Crystal & Case & Functional & Remark & log10(k$_{f}$/s⁻¹) at 200 °C & log10(k$_{f}$/s⁻¹) at 300 °C & log10(k$_{f}$/s⁻¹) at 400 °C \\
\hline
bond cleavage in SiCl$_{4}$* giving SiCl$_{3}$* + Cl* on Si-terminated C54-TiSi$_{2}$(111) after preadsorption of 13.2 F atoms nm⁻² & 1.36 nm² of surface per periodic cell & harmonic transition-state theory on RPBE//rev-vdW-DF2 & the surface itself rearranges; the layer rearranges into a lower form than its reference; the layer has a lower arrangement that the search missed; the barrier may be too high, as the path starts above the reactants' lowest state; counts from the reactant's rearranged layer; the top may be too high, as its layer is in a higher form than the reactant's; the search may have missed a lower arrangement of the layer; may include a further rebuilding of the surface; the layer is metastable; may be too fast, as any rise to the separated fragments isn't counted; the reactant is unbound in this method, so this means little & -27.9 & -20.9 & -16.0 \\